diamond (C), substitutional antimony dopant, in the q = +1 charge state by r²SCAN => Sb displacement from the ideal lattice site 0.00 Å
cubic InP (F-43m, #216), substitutional antimony impurity at the phosphorus site, neutral charge state by r²SCAN => Sb displacement from the ideal lattice site 0.00 Å